Formula & Method & ΔE vs. initial structure [eV] \\
\hline
GaN: GaN with 2 Ga and 1 Mg added, in charge state +2, structure bff94b & PBEsol & -0.51 \\
Si: the Si(001) surface with 2 Ge, 1 Sb and 1 Si added, structure 93ad7a & PBEsol & -0.13 \\
HfO2: monoclinic HfO2 with 1 Al added, and 1 Hf and 2 O removed, in charge state +1, structure d1b8ed & r²SCAN & -0.08 \\
InAs: the InAs(110) surface with 1 O and 2 S added, structure 3218a6 & PBEsol & -0.01 \\
SiO2: α-quartz with 1 Al, 1 C and 3 H added, and 2 Si removed, in charge state −1, structure c29a09 & PBEsol & 0.00 \\
Al2O3: α-Al2O3 with 1 Mg and 2 H added, and 1 Al removed, in charge state +1, structure 8a6fd6 & PBEsol & -0.54 \\
ZrO2: monoclinic ZrO2 with 2 Al and 1 Cl added, and 2 Zr removed, in charge state −1, structure 8a3fea & r²SCAN & -0.73 \\
InP: InP with 1 P, 1 Si, 1 Zn and 1 H added, and 2 In removed, structure b08dfa & PBEsol & -2.85 \\
TiN: the TiN(001) surface with 1 Al and 2 H added, structure 5fe7a7 & PBEsol & -6.77 \\